compound & space group & functional & remark & calculated band gap in the presence of spin-orbit coupling [eV] \\
\hline
nickel scandium telluride Ni2ScTe3 & P2_1/m & r2SCAN+rVV10 & - & 0.00 \\
intermetallic NdPt & Cmcm & r²SCAN & 4f levels left out & 0.00 \\
yttrium iridium iodide Y3IrI3 & P2_1/m & HSE06 & - & 0.00 \\
intermetallic Ti3AuZn2 & P4/mmm & r²SCAN & - & 0.00 \\